According to DFT-HSE06, a boron substitutional on selenium in rhombohedral bismuth selenide (on the 3a site with 6 Bi neighbours at a mean 3.07 Å) has a r_min(B–Se), charge state q = +5 of 2.07 Å, an off-centre displacement of the B atom at charge +5 of 4.26 Å, a r_min(B–Se), charge state q = +3 of 2.05 Å, an off-centre displacement of the B atom at charge +3 of 4.22 Å, a r_min(B–Bi), charge state q = -3 of 2.62 Å and an off-centre displacement of the B atom at charge -3 of 0.00 Å.

According to transition-state theory on r2SCAN+rVV10, the reaction Si-N + HBr → Si-Br + H-N of one molecule with one Si-N bond in amorphous Si4O5N2 (at one 1.62 Å bond picked for a low transition state, with the attacked Si bonded to 4 N, and the leaving N to 2 Si at an angle of 142° to the bond) (remark: not checked against measurements; a learned potential made the glass; the highest of 2 saddles; the attacked bond doesn't fully break; no tunnelling or back reaction) has a common logarithm of the preexponential factor A in s⁻¹ (T = 900 °C, zero-point contribution included) of 11.8.

According to DFT-HSE06, Al on Si's site next to Be on Si's site in 4H-SiC (P63mc) (4H polytype, charge 0, spin 1/2, on the hexagonal site of Si and the quasi-cubic site of Si, about Cs symmetry) (remark: the ground state is unsure; may be spin-contaminated) has an integrated spin density summed over all Al sites of -0.03 electrons, an integrated spin density summed over all Be sites of 0.11 electrons, an integrated spin density summed over all C sites of 0.88 electrons and an integrated spin density summed over all Si sites of 0.04 electrons.

At the HSE06 ΔSCF on r2SCAN+rVV10 geometries level, a C atom (bonded to 2 H, O and C; one of 3 alike) of intact adsorbed (3-aminopropyl)triethoxysilane on F-terminated amorphous SiO2 (4.1 F nm⁻²) (coverage 0.69 per nm²) (remark: its lab check passed, but had no case like this; one small patch, and a learned potential made the glass; the surface is metastable, as it has a lower form) shows a binding energy Eb of the carbon 1s level with respect to the vacuum level of the surface without adsorbates (calibrated to one measured line) of 292.54 eV.

According to DFT-r2SCAN, S-doped InN (P63mc, 6.25% of N sites substituted, 2.0×10²¹ cm⁻³) (periodic array of neutral dopants, at the undoped r2SCAN lattice, no spin-orbit coupling) (remark: not checked against measurements) has a height of the Fermi level above the conduction band bottom in the undoped crystal with the same free-electron density and a uniform neutralising background of 2.067 eV.

At the HSE06 on r2SCAN geometries level, an O atom (bonded to 2 Ga and 2 Zn at 1.87 to 2.14 Å) in amorphous Ga-Zn oxide (Ga:Zn = 2:1) (defect-free, quenched sample 7) (remark: such values missed their lab check; a learned potential made the glass) shows a ¹⁷O C_Q of 2.68 MHz.

According to DFT-PBEsol, polar orthorhombic (Pca21) Hf0.5Zr0.5O2 with Ba on 3.12% of the cation sites and W on 3.12% of the cation sites (stress-free, one quasi-random Hf15Zr15BaWO64 cell) (remark: not checked against measurements) has a calculated Eg (counting any defect levels) of 2.32 eV.

According to ωB97M-V/SMD//B3LYP-D4 with no outer waters, [Ge(C3H2O4)(H2O)](aq) (trigonal pyramidal, singlet, ligand bound by 2 carboxyl O; ligand, in any protonation state: malonate) has a highest occupied molecular orbital (HOMO) energy of -10.138 eV, an energy of the lowest unoccupied molecular orbital (which may be diffuse) of 0.635 eV, a solvation energy from a continuum solvent model of -140.6 kJ/mol and a dipole moment of 11.82 D.